Simulation summary

| Formula | Symmetry | Method | Enthalpy of formation [eV/atom] |
|---|---|---|---|
| ScMg3 | P63/mmc | DFT-LDA | -0.04 |